Relaxed structures from a DFT study of the reaction O-SnMe3* + H2O → O-SnMe2(OH)* + CH4 (co-reactant's ligand exchange; following O-H* + SnMe4 → O-SnMe3* + CH4; the grafted Sn is bonded to one O of the surface) on hydroxylated wurtzite ZnO(0001), with 5.6 bridging OH per nm²

They can include metastable forms and reference structures, such as a clean host or a free molecule. Learned potentials proposed many of the starting structures, and made any amorphous part.

A slab (C3H22O55SnZn48), relaxed in r2SCAN+rVV10 with the first 54 atoms held:
129
Lattice="11.174 0 0 -5.587 9.677 0 0 0 27.5" pbc="T T F"
H 0.863 1.576 6
H 6.45 1.576 6
H 0.863 4.802 6
H 6.45 4.802 6
H 0.863 8.027 6
H 6.45 8.027 6
O 0.86 1.577 6.964
O 6.447 1.577 6.964
O 3.672 3.197 6.997
O 9.259 3.197 6.997
O 0.86 4.803 6.964
O 6.447 4.803 6.964
O -1.915 6.423 6.997
O 3.672 6.423 6.997
O 0.86 8.028 6.964
O 6.447 8.029 6.964
O -1.915 9.648 6.997
O 3.672 9.648 6.997
Zn 4.475 1.585 7.592
Zn 10.062 1.585 7.592
Zn 1.898 3.19 7.626
Zn 7.486 3.19 7.626
Zn -1.112 4.81 7.592
Zn 4.475 4.81 7.592
Zn -3.688 6.416 7.626
Zn 1.898 6.416 7.626
Zn -1.112 8.036 7.592
Zn 4.475 8.036 7.592
Zn -3.688 9.642 7.626
Zn 1.898 9.642 7.626
O 4.606 1.587 9.586
O 10.193 1.587 9.586
O 1.752 3.179 9.559
O 7.339 3.179 9.559
O -0.981 4.812 9.586
O 4.606 4.812 9.586
O 1.752 6.405 9.559
O 7.339 6.405 9.559
O -0.981 8.038 9.586
O 4.606 8.038 9.586
O -3.836 9.63 9.559
O 1.752 9.63 9.559
Zn 3.638 3.2 10.166
Zn 9.225 3.2 10.166
Zn -1.949 6.425 10.166
Zn 3.638 6.425 10.166
Zn -1.949 9.651 10.166
Zn 3.638 9.651 10.166
Zn 0.864 1.565 10.272
Zn 6.451 1.565 10.272
Zn 0.864 4.791 10.272
Zn 6.451 4.79 10.272
Zn 0.864 8.016 10.272
Zn 6.451 8.016 10.272
O 3.559 3.201 12.097
O 3.602 6.387 12.116
O -2.001 6.451 12.126
O -1.977 9.668 12.107
O 0.842 1.569 12.237
O 6.496 1.564 12.246
O 9.163 3.165 12.167
O 0.838 4.827 12.204
O 0.91 8.011 12.232
O 6.47 8.029 12.225
O 3.614 9.651 12.152
O 6.493 4.797 12.25
Zn 4.56 1.616 12.665
Zn -1.065 4.812 12.685
Zn 4.561 4.776 12.694
Zn 4.548 8.007 12.686
Zn -1.012 8.057 12.671
Zn 10.13 1.577 12.821
Zn 1.751 3.216 12.88
Zn 1.808 6.38 12.936
Zn 7.378 6.432 12.943
Zn -3.777 9.646 12.886
Zn 7.36 3.181 13.001
Zn 1.811 9.615 12.952
O 4.545 1.71 14.566
O 4.557 4.675 14.606
O -1.171 4.868 14.6
O 4.527 7.903 14.6
O -1.01 8.161 14.593
O 10.124 1.561 14.81
O 1.652 3.276 14.83
O 1.84 6.318 14.927
O -3.72 9.654 14.878
O 7.391 6.503 14.977
O 1.838 9.544 14.983
O 7.314 3.178 15.089
Zn -1.84 6.548 15.324
Zn 3.781 0.086 15.354
Zn 0.843 1.576 15.394
Zn 3.563 3.201 15.383
Zn 9.28 3.238 15.428
Zn 3.749 6.289 15.389
Zn 0.76 7.913 15.442
Zn 3.774 9.519 15.444
Zn 6.292 1.46 15.462
Zn 6.301 4.894 15.478
Zn 6.31 8.112 15.455
Zn 0.587 4.841 15.553
O -0.302 6.661 16.692
O 5.149 0.446 16.822
O 5.073 5.806 16.843
O 5.144 8.991 16.847
O -0.57 3.654 16.922
H 4.705 1.163 17.315
O 3.52 2.753 17.272
O 1.135 1.761 17.409
H 5.321 6.513 17.449
H 5.559 9.661 17.406
H 2.063 2.179 17.489
H 0.487 2.514 17.491
H -0.884 4.272 17.589
H 3.786 3.505 17.811
H -3.266 7.494 17.754
H -2.67 9.158 17.995
C -2.676 8.149 18.405
H 1.731 8.468 18.365
Sn -0.694 7.322 18.543
C 0.986 8.494 19.163
H 0.688 9.528 19.317
H -3.161 8.168 19.382
H -1.724 4.943 19.492
H 0.053 4.891 19.585
C -0.827 5.519 19.73
H 1.425 8.083 20.072
H -0.88 5.788 20.786

A slab (C3H20O54SnZn48), relaxed in r2SCAN+rVV10 with the first 54 atoms held:
126
Lattice="11.174 0 0 -5.587 9.677 0 0 0 27.5" pbc="T T F"
H 0.863 1.576 6
H 6.45 1.576 6
H 0.863 4.802 6
H 6.45 4.802 6
H 0.863 8.027 6
H 6.45 8.027 6
O 0.86 1.577 6.964
O 6.447 1.577 6.964
O 3.672 3.197 6.997
O 9.259 3.197 6.997
O 0.86 4.803 6.964
O 6.447 4.803 6.964
O -1.915 6.423 6.997
O 3.672 6.423 6.997
O 0.86 8.028 6.964
O 6.447 8.029 6.964
O -1.915 9.648 6.997
O 3.672 9.648 6.997
Zn 4.475 1.585 7.592
Zn 10.062 1.585 7.592
Zn 1.898 3.19 7.626
Zn 7.486 3.19 7.626
Zn -1.112 4.81 7.592
Zn 4.475 4.81 7.592
Zn -3.688 6.416 7.626
Zn 1.898 6.416 7.626
Zn -1.112 8.036 7.592
Zn 4.475 8.036 7.592
Zn -3.688 9.642 7.626
Zn 1.898 9.642 7.626
O 4.606 1.587 9.586
O 10.193 1.587 9.586
O 1.752 3.179 9.559
O 7.339 3.179 9.559
O -0.981 4.812 9.586
O 4.606 4.812 9.586
O 1.752 6.405 9.559
O 7.339 6.405 9.559
O -0.981 8.038 9.586
O 4.606 8.038 9.586
O -3.836 9.63 9.559
O 1.752 9.63 9.559
Zn 3.638 3.2 10.166
Zn 9.225 3.2 10.166
Zn -1.949 6.425 10.166
Zn 3.638 6.425 10.166
Zn -1.949 9.651 10.166
Zn 3.638 9.651 10.166
Zn 0.864 1.565 10.272
Zn 6.451 1.565 10.272
Zn 0.864 4.791 10.272
Zn 6.451 4.79 10.272
Zn 0.864 8.016 10.272
Zn 6.451 8.016 10.272
O 9.192 3.197 12.139
O -1.958 6.432 12.128
O 3.644 6.416 12.122
O 3.605 9.605 12.123
O 3.613 0.048 12.192
O 0.823 1.555 12.196
O 3.617 3.177 12.159
O 0.878 4.76 12.189
O 6.5 4.827 12.226
O 0.87 7.975 12.201
O 6.408 8.023 12.23
O 6.469 1.595 12.264
Zn 10.104 1.552 12.743
Zn -1.005 4.804 12.737
Zn 4.58 4.811 12.708
Zn -1.026 8.059 12.673
Zn 4.605 1.646 12.854
Zn 1.755 3.147 12.888
Zn 7.398 3.224 12.937
Zn 1.825 6.347 12.855
Zn 7.404 6.465 12.897
Zn 4.514 8.022 12.877
Zn -3.866 9.637 12.875
Zn 1.796 9.595 12.857
O 4.664 4.732 14.634
O -1.042 8.17 14.628
O 10.01 1.522 14.661
O -0.972 4.829 14.662
O 1.721 3.019 14.82
O 1.854 6.26 14.785
O 4.411 7.985 14.819
O 1.692 9.465 14.792
O -3.661 6.563 14.875
O -3.853 9.63 14.859
Zn 3.606 0.087 15.026
O 4.674 1.68 14.978
O 7.412 3.309 14.97
Zn -1.811 3.22 15.346
Zn -1.759 6.47 15.321
Zn 0.796 7.809 15.263
Zn 3.557 3.307 15.361
Zn 6.446 4.988 15.369
Zn 6.628 1.531 15.471
Zn 3.708 6.244 15.521
Zn 0.614 1.529 15.558
Zn 6.239 8.049 15.609
Zn 3.582 9.663 15.598
Zn 0.842 4.729 15.689
O -0.189 6.58 16.646
O -0.271 3.207 16.734
O 2.837 4.665 16.75
O 5.573 6.31 16.721
O 5.448 9.641 16.767
O 7.902 1.035 16.939
H 8.286 1.704 17.514
H 4.716 0.152 17.56
H 10.968 0.003 17.724
H -0.367 3.209 17.69
H 2.989 4.567 17.694
H 5.548 6.236 17.678
H -2.366 8.865 17.744
C -1.414 9.136 18.21
H 2.118 8.763 18.316
H 2.471 7.016 18.425
Sn -0.193 7.373 18.457
C 1.871 7.832 18.833
H -1.62 9.644 19.153
H -1.967 5.503 19.272
C -1.066 5.891 19.749
H -0.361 5.072 19.893
H 2.081 7.94 19.897
H -1.33 6.305 20.722

A slab (C3H20O54SnZn48), relaxed in r2SCAN+rVV10 with the first 54 atoms held:
126
Lattice="11.174 0 0 -5.587 9.677 0 0 0 27.5" pbc="T T F"
H 0.863 1.576 6
H 6.45 1.576 6
H 0.863 4.802 6
H 6.45 4.802 6
H 0.863 8.027 6
H 6.45 8.027 6
O 0.86 1.577 6.964
O 6.447 1.577 6.964
O 3.672 3.197 6.997
O 9.259 3.197 6.997
O 0.86 4.803 6.964
O 6.447 4.803 6.964
O -1.915 6.423 6.997
O 3.672 6.423 6.997
O 0.86 8.028 6.964
O 6.447 8.029 6.964
O -1.915 9.648 6.997
O 3.672 9.648 6.997
Zn 4.475 1.585 7.592
Zn 10.062 1.585 7.592
Zn 1.898 3.19 7.626
Zn 7.486 3.19 7.626
Zn -1.112 4.81 7.592
Zn 4.475 4.81 7.592
Zn -3.688 6.416 7.626
Zn 1.898 6.416 7.626
Zn -1.112 8.036 7.592
Zn 4.475 8.036 7.592
Zn -3.688 9.642 7.626
Zn 1.898 9.642 7.626
O 4.606 1.587 9.586
O 10.193 1.587 9.586
O 1.752 3.179 9.559
O 7.339 3.179 9.559
O -0.981 4.812 9.586
O 4.606 4.812 9.586
O 1.752 6.405 9.559
O 7.339 6.405 9.559
O -0.981 8.038 9.586
O 4.606 8.038 9.586
O -3.836 9.63 9.559
O 1.752 9.63 9.559
Zn 3.638 3.2 10.166
Zn 9.225 3.2 10.166
Zn -1.949 6.425 10.166
Zn 3.638 6.425 10.166
Zn -1.949 9.651 10.166
Zn 3.638 9.651 10.166
Zn 0.864 1.565 10.272
Zn 6.451 1.565 10.272
Zn 0.864 4.791 10.272
Zn 6.451 4.79 10.272
Zn 0.864 8.016 10.272
Zn 6.451 8.016 10.272
O 3.577 3.201 12.089
O -1.989 6.44 12.144
O 3.615 6.389 12.111
O 3.592 9.616 12.134
O -1.997 9.658 12.12
O 0.847 1.579 12.23
O 6.497 1.565 12.241
O 9.152 3.171 12.157
O 0.836 4.824 12.205
O 6.504 4.807 12.248
O 0.882 8.011 12.238
O 6.488 8.055 12.239
Zn 4.559 1.605 12.661
Zn 10.116 1.557 12.733
Zn -1.061 4.797 12.711
Zn 4.571 4.775 12.692
Zn 4.564 8.004 12.69
Zn -1.032 8.061 12.715
Zn 1.804 0.004 12.945
Zn 1.776 3.219 12.866
Zn 1.817 6.384 12.907
Zn 7.381 6.442 12.946
Zn 1.795 9.614 12.95
Zn 7.35 3.182 13.001
O 4.544 1.684 14.552
O 4.59 4.678 14.595
O -1.156 4.784 14.645
O 4.568 7.902 14.607
O 10.058 1.48 14.685
O -1.054 8.147 14.658
O 1.72 3.287 14.806
O 1.883 6.33 14.883
O 1.813 0.099 14.972
O 7.403 6.521 14.989
O 1.802 9.528 14.98
O 7.309 3.168 15.095
Zn -1.829 6.481 15.332
Zn 3.758 0.11 15.412
Zn 0.717 1.72 15.403
Zn 9.266 3.139 15.377
Zn 3.61 3.193 15.419
Zn 3.775 6.281 15.378
Zn 0.759 7.876 15.406
Zn 3.732 9.488 15.405
Zn 6.265 1.457 15.487
Zn 0.647 4.817 15.546
Zn 6.314 4.898 15.488
Zn 6.334 8.156 15.456
O -0.211 6.466 16.624
O -0.28 3.109 16.671
O 5.092 5.823 16.847
O 5.114 9.037 16.836
O 5.118 0.497 16.864
H 4.702 1.279 17.302
O 3.783 2.856 17.28
H 5.344 6.544 17.434
H -0.285 3.105 17.632
H 5.383 9.602 17.566
H 4.106 3.649 17.72
H -3.037 7.228 18.027
H -2.286 8.846 18.175
H 1.189 9.088 18.359
Sn -0.404 6.947 18.558
H 2.206 7.632 18.6
C -2.354 7.85 18.613
C 1.315 8.168 18.931
H -1.221 4.467 19.322
H 0.563 4.53 19.324
C -0.35 5.062 19.596
H -2.745 7.926 19.628
H 1.421 8.408 19.988
H -0.357 5.209 20.677

A slab (C2H18O55SnZn48), relaxed in r2SCAN+rVV10 with the first 54 atoms held:
124
Lattice="11.174 0 0 -5.587 9.677 0 0 0 27.5" pbc="T T F"
H 0.863 1.576 6
H 6.45 1.576 6
H 0.863 4.802 6
H 6.45 4.801 6
H 0.863 8.027 6
H 6.45 8.027 6
O 0.86 1.577 6.964
O 6.447 1.577 6.964
O 3.672 3.197 6.997
O 9.259 3.197 6.997
O 0.86 4.803 6.964
O 6.447 4.803 6.964
O -1.915 6.423 6.997
O 3.672 6.423 6.997
O 0.86 8.028 6.964
O 6.447 8.029 6.964
O -1.915 9.648 6.997
O 3.672 9.649 6.997
Zn 4.475 1.585 7.592
Zn 10.062 1.585 7.592
Zn 1.898 3.19 7.625
Zn 7.486 3.19 7.625
Zn -1.112 4.81 7.592
Zn 4.475 4.81 7.592
Zn -3.689 6.416 7.625
Zn 1.899 6.416 7.625
Zn -1.112 8.036 7.592
Zn 4.475 8.036 7.592
Zn -3.689 9.642 7.625
Zn 1.898 9.642 7.625
O 4.606 1.587 9.586
O 10.193 1.587 9.586
O 1.751 3.179 9.559
O 7.339 3.179 9.559
O -0.981 4.812 9.586
O 4.606 4.812 9.586
O 1.752 6.405 9.559
O 7.339 6.405 9.559
O -0.981 8.038 9.586
O 4.606 8.038 9.586
O -3.836 9.63 9.559
O 1.751 9.63 9.559
Zn 3.638 3.2 10.166
Zn 9.225 3.2 10.166
Zn -1.949 6.425 10.166
Zn 3.638 6.425 10.166
Zn -1.949 9.651 10.166
Zn 3.638 9.651 10.166
Zn 0.864 1.565 10.272
Zn 6.451 1.565 10.272
Zn 0.864 4.791 10.272
Zn 6.451 4.79 10.272
Zn 0.864 8.016 10.272
Zn 6.451 8.016 10.272
O 3.593 3.16 12.144
O 9.181 3.195 12.113
O -1.988 6.441 12.13
O 3.579 6.396 12.134
O -2.002 9.622 12.135
O 3.591 9.644 12.126
O 0.886 1.596 12.22
O 6.453 1.597 12.239
O 0.905 4.79 12.222
O 6.466 4.827 12.221
O 0.893 8.023 12.247
O 6.449 8.021 12.22
Zn -1.015 4.815 12.649
Zn 4.539 1.546 12.735
Zn 10.151 1.584 12.677
Zn 4.554 4.784 12.688
Zn 4.541 8.016 12.686
Zn -1.021 8.035 12.755
Zn 7.382 3.224 12.902
Zn 7.381 6.432 12.945
Zn -3.827 9.643 12.913
Zn 1.786 9.66 12.918
Zn 1.788 3.19 12.989
Zn 1.778 6.392 12.962
O 10.115 1.583 14.6
O 4.54 4.731 14.62
O -1.031 4.806 14.554
O 4.467 7.992 14.616
O 4.536 1.447 14.69
O -0.987 8.045 14.699
O 7.39 0.063 14.929
O 7.419 3.282 14.9
O 7.394 6.455 14.937
O -3.889 9.636 14.883
O 1.82 3.179 14.99
O 1.788 6.366 14.992
Zn 3.73 3.114 15.35
Zn -1.847 3.217 15.291
Zn 3.71 6.345 15.323
Zn 3.727 9.649 15.303
Zn 6.347 1.687 15.415
Zn -1.868 6.381 15.351
Zn -1.997 9.568 15.37
Zn 6.289 4.84 15.546
Zn 0.819 8.028 15.474
Zn 6.231 8.023 15.532
Zn 0.676 1.582 15.558
Zn 0.614 4.81 15.652
O 5.362 3.064 16.677
O -0.311 3.172 16.682
O 5.284 6.359 16.678
O 5.284 9.611 16.702
O -0.606 6.164 16.868
O 0.538 8.733 17.314
O -2.064 9.19 17.356
H 5.26 2.899 17.618
H -0.471 3.34 17.614
H 5.21 6.315 17.635
H -2.997 9.125 17.592
H 5.122 9.615 17.65
H -3.619 6.616 17.935
H 1.325 8.733 17.865
Sn -1.037 7.533 18.225
C -3.002 6.771 18.823
H -2.875 5.812 19.329
H -3.513 7.46 19.501
H 1.073 7.222 19.934
C 0.083 7.66 20.073
H 0.198 8.706 20.358
H -0.434 7.127 20.87

A slab (C2H18O55SnZn48), relaxed in r2SCAN+rVV10 with the first 54 atoms held:
124
Lattice="11.174 0 0 -5.587 9.677 0 0 0 27.5" pbc="T T F"
H 0.863 1.576 6
H 6.45 1.576 6
H 0.863 4.802 6
H 6.45 4.801 6
H 0.863 8.027 6
H 6.45 8.027 6
O 0.86 1.577 6.964
O 6.447 1.577 6.964
O 3.672 3.197 6.997
O 9.259 3.197 6.997
O 0.86 4.803 6.964
O 6.447 4.803 6.964
O -1.915 6.423 6.997
O 3.672 6.423 6.997
O 0.86 8.028 6.964
O 6.447 8.029 6.964
O -1.915 9.648 6.997
O 3.672 9.649 6.997
Zn 4.475 1.585 7.592
Zn 10.062 1.585 7.592
Zn 1.898 3.19 7.625
Zn 7.486 3.19 7.625
Zn -1.112 4.81 7.592
Zn 4.475 4.81 7.592
Zn -3.689 6.416 7.625
Zn 1.899 6.416 7.625
Zn -1.112 8.036 7.592
Zn 4.475 8.036 7.592
Zn -3.689 9.642 7.625
Zn 1.898 9.642 7.625
O 4.606 1.587 9.586
O 10.193 1.587 9.586
O 1.751 3.179 9.559
O 7.339 3.179 9.559
O -0.981 4.812 9.586
O 4.606 4.812 9.586
O 1.752 6.405 9.559
O 7.339 6.405 9.559
O -0.981 8.038 9.586
O 4.606 8.038 9.586
O -3.836 9.63 9.559
O 1.751 9.63 9.559
Zn 3.638 3.2 10.166
Zn 9.225 3.2 10.166
Zn -1.949 6.425 10.166
Zn 3.638 6.425 10.166
Zn -1.949 9.651 10.166
Zn 3.638 9.651 10.166
Zn 0.864 1.565 10.272
Zn 6.451 1.565 10.272
Zn 0.864 4.791 10.272
Zn 6.451 4.79 10.272
Zn 0.864 8.016 10.272
Zn 6.451 8.016 10.272
O 3.593 3.16 12.143
O 9.181 3.195 12.114
O -1.988 6.441 12.13
O 3.579 6.396 12.134
O -2.002 9.622 12.134
O 3.591 9.643 12.126
O 0.886 1.596 12.22
O 6.453 1.598 12.239
O 0.905 4.79 12.222
O 6.466 4.828 12.221
O 0.893 8.023 12.246
O 6.449 8.022 12.22
Zn 4.539 1.546 12.735
Zn 10.152 1.584 12.677
Zn -1.015 4.816 12.65
Zn 4.553 4.783 12.688
Zn 4.541 8.016 12.686
Zn -1.02 8.035 12.755
Zn 7.381 3.224 12.903
Zn 7.382 6.432 12.945
Zn -3.827 9.643 12.913
Zn 1.785 9.66 12.918
Zn 1.788 3.19 12.99
Zn 1.778 6.392 12.962
O 10.115 1.583 14.6
O 4.541 4.729 14.62
O -1.031 4.806 14.556
O 4.468 7.99 14.616
O 4.536 1.446 14.689
O -0.987 8.046 14.698
O 7.391 0.062 14.928
O 7.418 3.282 14.901
O 7.395 6.456 14.936
O -3.89 9.637 14.884
O 1.821 3.178 14.99
O 1.788 6.365 14.991
Zn -1.848 3.216 15.29
Zn 3.71 6.343 15.321
Zn 3.728 9.648 15.302
Zn 6.347 1.685 15.416
Zn 3.732 3.112 15.352
Zn -1.866 6.382 15.351
Zn -1.997 9.568 15.37
Zn 6.29 4.841 15.546
Zn 0.819 8.027 15.475
Zn 6.231 8.022 15.533
Zn 0.676 1.582 15.559
Zn 0.615 4.81 15.652
O 5.359 3.058 16.678
O -0.309 3.172 16.681
O 5.287 6.356 16.678
O 5.283 9.608 16.703
O -0.601 6.171 16.867
O 0.539 8.743 17.311
O -2.064 9.191 17.356
H 5.253 2.887 17.618
H -0.467 3.334 17.615
H 5.214 6.309 17.635
H -2.996 9.125 17.593
H 5.116 9.606 17.65
H -3.612 6.619 17.945
H 1.328 8.741 17.859
Sn -1.032 7.538 18.227
C -2.993 6.773 18.832
H -2.862 5.813 19.335
H -3.504 7.458 19.513
H 1.102 7.287 19.919
C 0.093 7.672 20.071
H 0.158 8.715 20.381
H -0.394 7.096 20.858

A slab (C2H18O55SnZn48), relaxed in r2SCAN+rVV10 with the first 54 atoms held:
124
Lattice="11.174 0 0 -5.587 9.677 0 0 0 27.5" pbc="T T F"
H 0.863 1.576 6
H 6.45 1.576 6
H 0.863 4.802 6
H 6.45 4.801 6
H 0.863 8.027 6
H 6.45 8.027 6
O 0.86 1.577 6.964
O 6.447 1.577 6.964
O 3.672 3.197 6.997
O 9.259 3.197 6.997
O 0.86 4.803 6.964
O 6.447 4.803 6.964
O -1.915 6.423 6.997
O 3.672 6.423 6.997
O 0.86 8.028 6.964
O 6.447 8.029 6.964
O -1.915 9.648 6.997
O 3.672 9.649 6.997
Zn 4.475 1.585 7.592
Zn 10.062 1.585 7.592
Zn 1.898 3.19 7.625
Zn 7.486 3.19 7.625
Zn -1.112 4.81 7.592
Zn 4.475 4.81 7.592
Zn -3.689 6.416 7.625
Zn 1.899 6.416 7.625
Zn -1.112 8.036 7.592
Zn 4.475 8.036 7.592
Zn -3.689 9.642 7.625
Zn 1.898 9.642 7.625
O 4.606 1.587 9.586
O 10.193 1.587 9.586
O 1.751 3.179 9.559
O 7.339 3.179 9.559
O -0.981 4.812 9.586
O 4.606 4.812 9.586
O 1.752 6.405 9.559
O 7.339 6.405 9.559
O -0.981 8.038 9.586
O 4.606 8.038 9.586
O -3.836 9.63 9.559
O 1.751 9.63 9.559
Zn 3.638 3.2 10.166
Zn 9.225 3.2 10.166
Zn -1.949 6.425 10.166
Zn 3.638 6.425 10.166
Zn -1.949 9.651 10.166
Zn 3.638 9.651 10.166
Zn 0.864 1.565 10.272
Zn 6.451 1.565 10.272
Zn 0.864 4.791 10.272
Zn 6.451 4.79 10.272
Zn 0.864 8.016 10.272
Zn 6.451 8.016 10.272
O 3.588 3.155 12.138
O 9.215 3.239 12.142
O 3.642 6.397 12.103
O -1.987 9.612 12.137
O 3.559 9.656 12.139
O 0.87 1.593 12.217
O 0.864 4.763 12.219
O 6.474 4.798 12.209
O -1.974 6.443 12.151
O 0.871 8.038 12.244
O 6.443 8.035 12.199
O 6.478 1.582 12.259
Zn 4.549 1.544 12.717
Zn 10.139 1.589 12.692
Zn 4.565 4.769 12.686
Zn 4.546 8.042 12.69
Zn -1.017 4.85 12.793
Zn 1.81 6.383 12.803
Zn -1.028 8.035 12.82
Zn 7.406 3.219 12.909
Zn 7.359 6.432 12.889
Zn -3.821 9.643 12.897
Zn 1.784 3.179 12.976
Zn 1.771 9.634 12.979
O 10.068 1.593 14.618
O 4.568 4.694 14.61
O 4.467 8.035 14.609
O 4.563 1.456 14.664
O 1.92 6.312 14.731
O -1.009 4.943 14.755
O 7.298 6.459 14.845
O -0.978 8.044 14.789
O -3.891 9.64 14.84
O 7.455 3.273 14.918
O 1.823 3.16 14.98
O 1.728 9.628 15.082
Zn 3.737 3.102 15.342
Zn -1.803 3.256 15.338
Zn 3.768 6.348 15.274
Zn 3.692 9.65 15.349
Zn 6.362 1.693 15.391
Zn -2.015 6.485 15.404
Zn 0.86 7.805 15.442
Zn -2.012 9.626 15.419
Zn 6.301 4.843 15.532
Zn 6.232 8.053 15.534
Zn 0.666 1.55 15.567
Zn 0.808 4.821 15.626
O 5.361 3.027 16.689
O -0.28 3.167 16.717
O 5.294 6.357 16.658
O 5.264 9.629 16.688
O 0.69 6.412 16.955
O -2.284 9.458 17.33
O -2.26 6.896 17.399
H -2.345 7.924 17.422
H 5.274 2.962 17.644
H 5.174 6.342 17.611
H 5.242 9.599 17.648
H -0.407 3.033 17.659
H 3.988 0.185 17.868
Sn -0.566 6.558 18.43
H -1.707 4.197 19.046
H 0.417 9.011 18.967
C -0.918 4.761 19.543
H -0.008 4.165 19.592
C -0.114 8.299 19.599
H -1.037 8.75 19.962
H 0.519 8.036 20.447
H -1.238 5.008 20.554

A slab (C2H18O55SnZn48), relaxed in r2SCAN+rVV10 with the first 54 atoms held:
124
Lattice="11.174 0 0 -5.587 9.677 0 0 0 27.5" pbc="T T F"
H 0.863 1.576 6
H 6.45 1.576 6
H 0.863 4.802 6
H 6.45 4.802 6
H 0.863 8.027 6
H 6.45 8.027 6
O 0.86 1.577 6.964
O 6.447 1.577 6.964
O 3.672 3.197 6.997
O 9.259 3.197 6.997
O 0.86 4.803 6.964
O 6.447 4.803 6.964
O -1.915 6.423 6.997
O 3.672 6.423 6.997
O 0.86 8.028 6.964
O 6.447 8.029 6.964
O -1.915 9.648 6.997
O 3.672 9.648 6.997
Zn 4.475 1.585 7.592
Zn 10.062 1.585 7.592
Zn 1.898 3.19 7.626
Zn 7.486 3.19 7.626
Zn -1.112 4.81 7.592
Zn 4.475 4.81 7.592
Zn -3.688 6.416 7.626
Zn 1.898 6.416 7.626
Zn -1.112 8.036 7.592
Zn 4.475 8.036 7.592
Zn -3.688 9.642 7.626
Zn 1.898 9.642 7.626
O 4.606 1.587 9.586
O 10.193 1.587 9.586
O 1.752 3.179 9.559
O 7.339 3.179 9.559
O -0.981 4.812 9.586
O 4.606 4.812 9.586
O 1.752 6.405 9.559
O 7.339 6.405 9.559
O -0.981 8.038 9.586
O 4.606 8.038 9.586
O -3.836 9.63 9.559
O 1.752 9.63 9.559
Zn 3.638 3.2 10.166
Zn 9.225 3.2 10.166
Zn -1.949 6.425 10.166
Zn 3.638 6.425 10.166
Zn -1.949 9.651 10.166
Zn 3.638 9.651 10.166
Zn 0.864 1.565 10.272
Zn 6.451 1.565 10.272
Zn 0.864 4.791 10.272
Zn 6.451 4.79 10.272
Zn 0.864 8.016 10.272
Zn 6.451 8.016 10.272
O 9.177 0.007 12.134
O 3.559 3.187 12.142
O 9.179 3.237 12.132
O -1.959 6.394 12.147
O 3.651 6.45 12.105
O -1.974 9.599 12.146
O 6.45 1.545 12.218
O 0.875 4.785 12.243
O 6.438 4.781 12.198
O 6.477 8.024 12.216
O 0.867 8.062 12.217
O 0.893 1.565 12.257
Zn 4.544 1.571 12.688
Zn 10.134 1.624 12.702
Zn 4.542 4.801 12.694
Zn 4.568 8.08 12.699
Zn -1.021 4.8 12.827
Zn 1.813 6.441 12.797
Zn -1.016 7.995 12.789
Zn 7.349 3.171 12.891
Zn 7.374 6.38 12.861
Zn -3.779 9.612 12.928
Zn 1.769 3.188 12.988
Zn 1.793 9.641 12.977
O 4.455 1.565 14.618
O 10.131 1.75 14.631
O 4.473 4.822 14.618
O 4.589 8.184 14.63
O 1.939 6.521 14.721
O -1.006 7.916 14.75
O 7.254 3.152 14.836
O -0.964 4.8 14.798
O 7.334 6.324 14.816
O -3.756 9.554 14.957
O 1.836 9.658 14.979
O 1.733 3.202 15.083
Zn 3.7 3.2 15.347
Zn 3.782 6.521 15.275
Zn 9.338 0.104 15.375
Zn 0.733 1.485 15.439
Zn 9.151 3.238 15.411
Zn 0.883 5.026 15.448
Zn -1.984 6.368 15.413
Zn -1.829 9.582 15.353
Zn 6.233 1.562 15.531
Zn 6.243 4.766 15.521
Zn 6.347 7.931 15.465
Zn 0.818 8.004 15.619
O 5.341 6.514 16.641
O 5.299 0.009 16.713
O 5.275 3.223 16.712
O 10.841 0.332 16.773
O 0.706 6.426 16.94
O 8.841 3.472 17.324
H -2.391 4.998 17.407
O -2.234 6.019 17.401
H 7.961 3.126 17.51
H 10.591 0.747 17.604
H 5.249 6.635 17.589
H 5.171 0.156 17.653
H 5.125 3.307 17.658
Sn -0.522 6.256 18.442
H -0.633 3.651 18.969
H -1.619 8.617 19.123
H 0.976 4.263 19.466
C -0.098 4.444 19.493
H 0.122 8.659 19.525
C -0.789 8.063 19.562
H -0.433 4.498 20.528
H -1.024 7.834 20.601
